compound & case & method & remark & quadrupole coupling C_Q of ⁷¹Ga [MHz] \\
\hline
amorphous InGaZnO4 (cooled at 270 K/ps) & Ga atom (bonded to 4 O at 1.79 to 1.90 Å), defect-free, quenched sample 8 & LAK on r2SCAN geometries & such values missed their lab check; a learned potential made the glass; the sign means little, as η is near 1 & 14.7 \\